[r2SCAN with semicore states] amorphous InGaZnO4 (a-InGaZnO4), Zn atom (bonded to 3 O at 1.89 to 1.93 Å), defect-free, quenched sample 1 (remark: such values missed their lab check; a learned potential made the glass): C_Q(⁶⁷Zn) = 52.4 MHz